1. Mo3Si (trimolybdenum silicide) (space group No. 223), vacancy-assisted lithium migration, substitutional on the Mo site, paired with a Mo vacancy, chemical potentials limited by the elemental phases or spontaneous vacancy formation, competing compounds neglected: PBEsol on r2SCAN geometries (remark: the same calculation in r2SCAN missed its lab check; diffusion in real samples may be far faster) E_a for diffusion, equilibrium c_v, Mo-rich 4.56 eV, E_a for diffusion, equilibrium c_v, Si-rich 4.06 eV
2. IrO2 (iridium(IV) oxide) (space group No. 136), vacancy-assisted osmium migration, substitutional on the Ir site, paired with an Ir vacancy, chemical potentials limited by the elemental phases or spontaneous vacancy formation, competing compounds neglected: r2SCAN meta-GGA (remark: this method missed its lab check; diffusion in real samples may be far faster) E_a for diffusion, equilibrium c_v, Ir-rich 8.53 eV, E_a for diffusion, equilibrium c_v, O-rich 5.68 eV
3. HfC (hafnium(IV) carbide) (space group No. 225), vacancy-assisted gold migration, substitutional on the Hf site, paired with a Hf vacancy, chemical potentials limited by the elemental phases or spontaneous vacancy formation, competing compounds neglected: r2SCAN meta-GGA (remark: this method missed its lab check; an upper bound; a lower path may be missing; diffusion in real samples may be far faster) E_a for diffusion, equilibrium c_v, Hf-rich 10.06 eV, E_a for diffusion, equilibrium c_v, C-rich 8.62 eV
4. ZrN (zirconium(III) nitride) (space group No. 225), vacancy-assisted scandium migration, substitutional on the Zr site, paired with a Zr vacancy, chemical potentials limited by the elemental phases or spontaneous vacancy formation, competing compounds neglected: PBEsol on r2SCAN geometries (remark: the same calculation in r2SCAN missed its lab check; diffusion in real samples may be far faster) E_a for diffusion, equilibrium c_v, Zr-rich 7.52 eV, E_a for diffusion, equilibrium c_v, N-rich 4.55 eV
5. ZrSi2 (space group Cmcm), Re migration by the vacancy mechanism, on Zr's site, paired with a vacancy of Zr, axes c < a < b, rich limits set by the pure elements or spontaneous vacancies, ignoring other compounds: PBEsol on r2SCAN geometries (remark: the same calculation in r2SCAN missed its lab check; an upper bound; diffusion in real samples may be far faster) E_a for diffusion, equilibrium c_v, Zr-rich 7.43 eV, E_a for diffusion, equilibrium c_v, Si-rich 5.16 eV
6. Hf (hafnium metal) (space group No. 194), vacancy-assisted magnesium migration, substitutional on the Hf site, paired with V_Hf: RPBE on r2SCAN geometries (remark: the same calculation in r2SCAN missed its lab check on differences between solutes) activation energy for diffusion including vacancy formation, thermal equilibrium vacancies 3.16 eV, diffusion activation energy at constant vacancy concentration 0.91 eV
7. Al3Sc (scandium trialuminide) (space group No. 221), vacancy-assisted zirconium migration, Zr on an Al site next to an Al vacancy, the lowest-energy complex having Zr shifted to Sc's site, μ limits set by elemental references or spontaneous vacancies, other phases excluded: r2SCAN meta-GGA (remark: this method missed its lab check; an upper bound; diffusion in real samples may be far faster) E_a for diffusion, equilibrium c_v, Al-rich 2.59 eV, E_a for diffusion, equilibrium c_v, Sc-rich 1.93 eV
8. Ta2C (ditantalum carbide) (space group No. 164), vacancy-assisted sodium migration, substitutional on the Ta site, paired with a Ta vacancy, chemical potentials limited by the elemental phases or spontaneous vacancy formation, competing compounds neglected: r2SCAN meta-GGA (remark: this method missed its lab check; diffusion in real samples may be far faster) E_a for diffusion, equilibrium c_v, Ta-rich 8.24 eV, E_a for diffusion, equilibrium c_v, C-rich 7.14 eV
9. RhAl (rhodium aluminide) (space group No. 221), vacancy-assisted nickel migration, substitutional on the Rh site, paired with a Rh vacancy, chemical potentials limited by the elemental phases or spontaneous vacancy formation, competing compounds neglected: RPBE on r2SCAN geometries (remark: the same calculation in r2SCAN missed its lab check; an upper bound; diffusion in real samples may be far faster) E_a for diffusion, equilibrium c_v, Rh-rich 4.63 eV, E_a for diffusion, equilibrium c_v, Al-rich 3.05 eV
10. RuSi (ruthenium monosilicide) (space group No. 221), vacancy-assisted iridium migration, substitutional on the Ru site, paired with a Ru vacancy, chemical potentials limited by the elemental phases or spontaneous vacancy formation, competing compounds neglected: optB86b-vdW on r2SCAN geometries (remark: the same calculation in r2SCAN missed its lab check; an upper bound; diffusion in real samples may be far faster) E_a for diffusion, equilibrium c_v, Ru-rich 4.96 eV, E_a for diffusion, equilibrium c_v, Si-rich 4.36 eV
11. RuTi (space group No. 221), vacancy-assisted tantalum migration, Ta on an Ru site next to an Ru vacancy, the lowest-energy complex having Ta shifted to Ti's site, μ limits set by elemental references or spontaneous vacancies, other phases excluded: PBEsol on r2SCAN geometries (remark: the same calculation in r2SCAN missed its lab check; an upper bound; diffusion in real samples may be far faster) E_a for diffusion, equilibrium c_v, Ru-rich 6.88 eV, E_a for diffusion, equilibrium c_v, Ti-rich 5.37 eV
12. RhSi (rhodium monosilicide) (space group No. 62), vacancy-assisted nickel migration, Si-substitutional, in a pair with V_Si, axes chosen so that c > a > b, rich limits at Δμ_i = 0 or zero vacancy formation energy, whichever is reached first, without other compounds: PBEsol on r2SCAN geometries (remark: the same calculation in r2SCAN missed its lab check; diffusion in real samples may be far faster) E_a for diffusion, equilibrium c_v, Rh-rich 1.78 eV, E_a for diffusion, equilibrium c_v, Si-rich 3.55 eV
13. OsAl (space group No. 221), vacancy-assisted indium migration, substitutional on the Os site, paired with an Os vacancy, chemical potentials limited by the elemental phases or spontaneous vacancy formation, competing compounds neglected: PBEsol on r2SCAN geometries (remark: the same calculation in r2SCAN missed its lab check; an upper bound; diffusion in real samples may be far faster) E_a for diffusion, equilibrium c_v, Os-rich 4.30 eV, E_a for diffusion, equilibrium c_v, Al-rich 3.59 eV
14. TaSi2 (tantalum disilicide) (space group No. 180), vacancy-assisted beryllium migration, substitutional on the Si site, paired with a Si vacancy, chemical potentials limited by the elemental phases or spontaneous vacancy formation, competing compounds neglected: PBEsol on r2SCAN geometries (remark: the same calculation in r2SCAN missed its lab check; diffusion in real samples may be far faster) E_a for diffusion, equilibrium c_v, Ta-rich 2.43 eV, E_a for diffusion, equilibrium c_v, Si-rich 3.30 eV
15. RuAl (ruthenium monoaluminide) (space group No. 221), vacancy-assisted lanthanum migration, La on an Ru site next to an Ru vacancy, the lowest-energy complex having La shifted to Al's site, μ limits set by elemental references or spontaneous vacancies, other phases excluded: optB86b-vdW on r2SCAN geometries (remark: the same calculation in r2SCAN missed its lab check; an upper bound; diffusion in real samples may be far faster) E_a for diffusion, equilibrium c_v, Ru-rich 3.55 eV, E_a for diffusion, equilibrium c_v, Al-rich 2.30 eV
16. Pd2Si (dipalladium silicide) (space group No. 189), vacancy-assisted gold migration, substitutional on the Pd site, paired with a Pd vacancy, chemical potentials limited by the elemental phases or spontaneous vacancy formation, competing compounds neglected: PBEsol on r2SCAN geometries (remark: the same calculation in r2SCAN missed its lab check; diffusion in real samples may be far faster) E_a for diffusion, equilibrium c_v, Pd-rich 2.79 eV, E_a for diffusion, equilibrium c_v, Si-rich 1.65 eV
17. ZrB2 (zirconium boride) (space group No. 191), vacancy-assisted yttrium migration, substitutional on the Zr site, paired with a Zr vacancy, chemical potentials limited by the elemental phases or spontaneous vacancy formation, competing compounds neglected: optB86b-vdW on r2SCAN geometries (remark: the same calculation in r2SCAN missed its lab check; may not be converged with the cell's size; diffusion in real samples may be far faster) E_a for diffusion, equilibrium c_v, Zr-rich 11.47 eV, E_a for diffusion, equilibrium c_v, B-rich 8.31 eV
18. CoSi2 (cobalt disilicide) (space group No. 225), vacancy-assisted yttrium migration, substitutional on the Co site, paired with a Co vacancy, chemical potentials limited by the elemental phases or spontaneous vacancy formation, competing compounds neglected: RPBE on r2SCAN geometries (remark: the same calculation in r2SCAN missed its lab check; diffusion in real samples may be far faster) E_a for diffusion, equilibrium c_v, Co-rich 2.95 eV, E_a for diffusion, equilibrium c_v, Si-rich 1.71 eV